thermal ALD of Rh on Rh(211) from Rh(CH2CHCH2)(CO)2, then O3, doses: 10 Pa for 2 s then 100 Pa for 10 s, with 5 s purges by a mean-field microkinetic model on rev-vdW-DF2 (worse than guessing on published processes) (remark: this model missed its lab check; every site acts as a step edge in the model; the precursor already loosens a ligand as it lands; the model has no sink for the precursor's carbon, so any that stays limits growth; saturation is unsure, as dense layers rebuild the surface; rests on which adsorbates are assumed to crowd each other; the precursor may go on decomposing, so the real window may end far lower; the film may be impure; near this end, the cycles swing, perhaps falsely, and their mean is taken) → lowest temperature of the ALD window (scanned from 50 to 400 °C) 175 °C
ordered Si<sub>0.5</sub>Ge<sub>0.5</sub> in F-43m, struck Si lattice atom, one simulation of a primary knock-on atom with 4 bonds to germanium, 0 K cell of 144 atoms, launched with 9.95 eV roughly 3° off [-1-1-1] and 68° from head-on toward a bonded neighbor, launch line passing 2.1 Å from the germanium atom 4.1 Å ahead by r2SCAN (remark: not checked against measurements) → potential energy over the perfect crystal's (at the trajectory's highest frame) 8.63 eV